Within r2SCAN+U, RuVO5 (Imma) is found to have a density of 3.91 g/cm³ and an energy above competing phases of 57 meV/atom. RbPdCrF6 (F-43m) was studied in DFT-r2SCAN, where its density equals 4.34 g/cm³, its energy above competing phases equals 42 meV/atom and its cohesive energy equals 4.04 eV/atom. K2Ni4GeP3 (Pm) was studied in r2SCAN+rVV10, where its density equals 4.17 g/cm³, its cohesive energy equals 4.12 eV/atom and its states at Fermi level equals 0.278 per eV per atom. TcO(SO4)·H2O (C2/m) was studied in DFT-r2SCAN, where its density equals 3.16 g/cm³ and its cohesive energy equals 4.36 eV/atom. Within DFT-PBE, Dy3MgRh3 (R-3) is found to have a density of 9.68 g/cm³ and a states at Fermi level of 0.41 per eV per atom. Within r2SCAN+rVV10, Mg(BF4)2 (P-3m1) is found to have a density of 2.68 g/cm³, an energy above competing phases of -45 meV/atom and a cohesive energy of 5.27 eV/atom. Sr2CrF6 (I4/mmm) was studied in r2SCAN+U, where its density equals 4.49 g/cm³. MgZr3Os2 (P4/mmm) was studied in DFT-r2SCAN, where its density equals 10.03 g/cm³, its energy above competing phases equals 35 meV/atom, its cohesive energy equals 6.22 eV/atom and its states at Fermi level equals 0.21 per eV per atom. Within DFT-r2SCAN, half-Heusler ScPdSb (F-43m) is found to have a density of 7.11 g/cm³, an energy above competing phases of -202 meV/atom and a cohesive energy of 4.70 eV/atom. PdRuO4 (Cmmm) was studied in DFT-r2SCAN, where its density equals 7.06 g/cm³, its energy above competing phases equals -16 meV/atom, its cohesive energy equals 4.47 eV/atom and its states at Fermi level equals 0.30 per eV per atom. LaPtSb (P6_3mc) was studied in DFT-r2SCAN, where its density equals 9.90 g/cm³, its energy above competing phases equals -98 meV/atom, its cohesive energy equals 5.39 eV/atom and its states at Fermi level equals 0.20 per eV per atom. beta-CaGe2 was studied in DFT-r2SCAN, where its density equals 4.39 g/cm³, its energy above competing phases equals -52 meV/atom, its cohesive energy equals 3.84 eV/atom and its states at Fermi level equals 0.11 per eV per atom.